| Compound | Symmetry | System | Method | Remark | Result |
|---|---|---|---|---|---|
| hexagonal Ag₂O | P3̄m1 | (0001)-plane biaxial strain: +1.5% | DFT (r2SCAN) | - | density of states within about 0.2 eV of the Fermi level 0.572 states/eV per atom; mean Fermi velocity 3.864 10⁵ m/s; energy relative to the unstrained cell 1.038 meV/atom; mean in-plane stress, positive in tension 0.893 GPa |
| GeBiSbTe4 | - | sheet | PW91 | - | calculated smallest direct gap 0.982 eV |
| CdI2-type HfSe₂ | - | (0001)-plane biaxial strain: -3% | DFT (LDA) | without LO-TO splitting | top optical phonon 232 cm-1 |
| MoW₃Nb₄ | Pm | - | PET-MAD-S 1.6 (machine-learned potential) | - | energy of formation -0.04 eV/atom |
| ZnLa₂SiO₆ | P4/mmm | - | DFT-PBE | - | calculated smallest direct gap 1.777 eV |
| Ca₄SbAs | I4mm | - | r2SCAN+rVV10 | doubtful: it includes the strain energy of another functional's geometry | energy of formation -1.07 eV/atom |
| TaNbSi₂ | Pmmm | - | PBE+SOC | - | density of states within about 0.2 eV of the Fermi level 0.469 states/eV per atom; mean Fermi velocity 7.227 10⁵ m/s |
| TaK₂SbO₆ | P4/mmm | - | DFT-PBEsol | doubtful | hole mass (harmonic mean over directions) 1.189 m_e |